Within PBEsol, CrTaN2 (R-3m) (on the lattice of CrMoN2) is found to have a net magnetic moment μ of 0.5 Bohr magnetons per atom.
CoZnO2 (#156) was studied in r2SCAN (remark: not the ground state), where its net magnetic moment μ equals 0.8 Bohr magnetons per atom.